At the r²SCAN on r²SCAN+rVV10 geometries level, reacted AlMe2(OiPr) (split into C4H10AlO (on Ru) and CH4 (with H from the slab, with no bond to the surface)) on Ru(0001) with 1 ML of H in fcc sites (coverage 0.99 per nm²) (remark: other products may be lower) shows a Φ (with adsorbate) of 4.44 eV.
At the r²SCAN on r²SCAN+rVV10 geometries level, intact adsorbed HfI4 on Mo(110), with half a layer of O in threefold hollows (2×1) (coverage 0.89 per nm²) shows a Φ (with adsorbate) of 5.09 eV.
According to r²SCAN on r²SCAN+rVV10 geometries, reacted BCl3 (split into BCl2 (on Ru) and Cl (on Al and Ru)) on clean RuAl(110) (coverage 1.00 per nm²) (remark: other products may be lower) has a Φ (with adsorbate) of 4.78 eV.